First-principles data

Within hybrid DFT (HSE06), carbon diselenide [P42/mnm, no. 136] (relaxed from P41212) (remark: doubtful: it includes the strain energy of another functional's geometry) is found to have a relative energy E_rel (reference: P42/mnm structure) of -4.81 meV per atom. Within GAM, carbon dioxide phase III (remark: doubtful: it includes the strain energy of another functional's geometry) is found to have a relative energy E_rel (reference: P42/mnm structure) of 0.74 meV per atom.